G₀W₀@r2SCAN (with r2SCAN's spin-orbit coupling added) predicts that Hg3 Sb2 Se6 in I-43m, No. 217 has a calculated lowest direct G₀W₀ quasiparticle gap including SOC of 2.59 eV and a calculated ΔEg (direct minus fundamental, SOC-corrected G0W0) of 0.00 eV. G₀W₀@r2SCAN (with r2SCAN's spin-orbit coupling added) predicts that Hg2HfF6 in R3m has a calculated lowest direct G₀W₀ quasiparticle gap including SOC of 4.61 eV and a calculated ΔEg (direct minus fundamental, SOC-corrected G0W0) of 0.22 eV. G₀W₀@r2SCAN (with r2SCAN's spin-orbit coupling added) gives rock-salt CsF in Fm-3m a calculated lowest direct G₀W₀ quasiparticle gap including SOC of 9.36 eV and a calculated ΔEg (direct minus fundamental, SOC-corrected G0W0) of 0.23 eV. G₀W₀@r2SCAN (with r2SCAN's spin-orbit coupling added) gives BaHgTeS in Cmc21 a calculated lowest direct G₀W₀ quasiparticle gap including SOC of 1.57 eV and a calculated ΔEg (direct minus fundamental, SOC-corrected G0W0) of 0.00 eV. G₀W₀@r2SCAN (with r2SCAN's spin-orbit coupling added) predicts that Li2PdH4 in Cmce has a calculated lowest direct G₀W₀ quasiparticle gap including SOC of 2.11 eV and a calculated ΔEg (direct minus fundamental, SOC-corrected G0W0) of 0.27 eV. G₀W₀@r2SCAN (without spin-orbit coupling, for such light atoms) gives Li5NCl2 in R-3m a calculated lowest direct G₀W₀ quasiparticle gap including SOC of 4.05 eV and a calculated ΔEg (direct minus fundamental, SOC-corrected G0W0) of 0.10 eV. G₀W₀@r2SCAN (with r2SCAN's spin-orbit coupling added) predicts that NaCl-type TlBr has a calculated lowest direct G₀W₀ quasiparticle gap including SOC of 3.22 eV and a calculated ΔEg (direct minus fundamental, SOC-corrected G0W0) of 0.00 eV. G₀W₀@r2SCAN (with r2SCAN's spin-orbit coupling added) gives Au1 Bi1 F8 Pb1 in I-4, No. 82 a calculated lowest direct G₀W₀ quasiparticle gap including SOC of 4.95 eV and a calculated ΔEg (direct minus fundamental, SOC-corrected G0W0) of 0.00 eV. G₀W₀@r2SCAN (with r2SCAN's spin-orbit coupling added) predicts that Cd5 Cl2 Te4 in P42/nmc, No. 137 has a calculated lowest direct G₀W₀ quasiparticle gap including SOC of 1.85 eV and a calculated ΔEg (direct minus fundamental, SOC-corrected G0W0) of 0.00 eV. G₀W₀@r2SCAN (with r2SCAN's spin-orbit coupling added) gives Br3 H8 I5 Sr8 in Pm, No. 6 a calculated lowest direct G₀W₀ quasiparticle gap including SOC of 5.37 eV and a calculated ΔEg (direct minus fundamental, SOC-corrected G0W0) of 0.04 eV. G₀W₀@r2SCAN (with r2SCAN's spin-orbit coupling added) predicts that TlI in Fm-3m has a calculated lowest direct G₀W₀ quasiparticle gap including SOC of 2.86 eV and a calculated ΔEg (direct minus fundamental, SOC-corrected G0W0) of 0.00 eV. G₀W₀@r2SCAN (with r2SCAN's spin-orbit coupling added) gives CdP2 in Pna21 a calculated lowest direct G₀W₀ quasiparticle gap including SOC of 2.48 eV and a calculated ΔEg (direct minus fundamental, SOC-corrected G0W0) of 0.33 eV. G₀W₀@r2SCAN (with r2SCAN's spin-orbit coupling added) predicts that CsGeAs3O6 in R3m has a calculated lowest direct G₀W₀ quasiparticle gap including SOC of 4.51 eV and a calculated ΔEg (direct minus fundamental, SOC-corrected G0W0) of 0.31 eV. G₀W₀@r2SCAN (with r2SCAN's spin-orbit coupling added) predicts that Br1 Ca1 Cl1 in Pnma, No. 62 has a calculated lowest direct G₀W₀ quasiparticle gap including SOC of 7.17 eV and a calculated ΔEg (direct minus fundamental, SOC-corrected G0W0) of 0.00 eV. G₀W₀@r2SCAN (with r2SCAN's spin-orbit coupling added) gives RbCl3 in Pnma a calculated lowest direct G₀W₀ quasiparticle gap including SOC of 5.63 eV and a calculated ΔEg (direct minus fundamental, SOC-corrected G0W0) of 0.08 eV. G₀W₀@r2SCAN (with r2SCAN's spin-orbit coupling added) predicts that Bi1 Cs2 H1 in Cmcm, No. 63 has a calculated lowest direct G₀W₀ quasiparticle gap including SOC of 1.31 eV and a calculated ΔEg (direct minus fundamental, SOC-corrected G0W0) of 0.00 eV. G₀W₀@r2SCAN (with r2SCAN's spin-orbit coupling added) gives Ag1 Cs1 O1 in I4/mmm, No. 139 a calculated lowest direct G₀W₀ quasiparticle gap including SOC of 3.11 eV and a calculated ΔEg (direct minus fundamental, SOC-corrected G0W0) of 0.00 eV. G₀W₀@r2SCAN (with r2SCAN's spin-orbit coupling added) gives SrPbO2 in P21/m a calculated lowest direct G₀W₀ quasiparticle gap including SOC of 3.74 eV and a calculated ΔEg (direct minus fundamental, SOC-corrected G0W0) of 0.19 eV. G₀W₀@r2SCAN (with r2SCAN's spin-orbit coupling added) predicts that Ca1 Cl3 Tl1 in Pnma, No. 62 has a calculated lowest direct G₀W₀ quasiparticle gap including SOC of 6.64 eV and a calculated ΔEg (direct minus fundamental, SOC-corrected G0W0) of 0.08 eV. G₀W₀@r2SCAN (with r2SCAN's spin-orbit coupling added) gives Ge1 Na2 O4 Sr1 in Cmc21, No. 36 a calculated lowest direct G₀W₀ quasiparticle gap including SOC of 6.18 eV and a calculated ΔEg (direct minus fundamental, SOC-corrected G0W0) of 0.00 eV. G₀W₀@r2SCAN (with r2SCAN's spin-orbit coupling added) predicts that double perovskite LiLa2SbO6 has a calculated lowest direct G₀W₀ quasiparticle gap including SOC of 7.22 eV and a calculated ΔEg (direct minus fundamental, SOC-corrected G0W0) of 0.27 eV. G₀W₀@r2SCAN (with r2SCAN's spin-orbit coupling added) predicts that Ba2 Ca1 O6 W1 in I4/m, No. 87 has a calculated lowest direct G₀W₀ quasiparticle gap including SOC of 4.80 eV and a calculated ΔEg (direct minus fundamental, SOC-corrected G0W0) of 0.02 eV. G₀W₀@r2SCAN (with r2SCAN's spin-orbit coupling added) predicts that Cd2 O6 Te1 Tl2 in C2/m, No. 12 has a calculated lowest direct G₀W₀ quasiparticle gap including SOC of 2.84 eV and a calculated ΔEg (direct minus fundamental, SOC-corrected G0W0) of 0.34 eV. G₀W₀@r2SCAN (with r2SCAN's spin-orbit coupling added) gives Ag1 S2 Sc1 in C2, No. 5 a calculated lowest direct G₀W₀ quasiparticle gap including SOC of 2.90 eV and a calculated ΔEg (direct minus fundamental, SOC-corrected G0W0) of 0.81 eV.